Simulation summary

1. Nb2AgTe4 in P3m1: rev-vdW-DF2 mean density of states in a window of roughly ±0.2 eV centred on EF 0.646 states/eV per atom
2. KCs3I4 in Cmmm: PBEsol frequency of the lowest Γ-point optical mode (negative values denote imaginary frequencies) 20.56 cm-1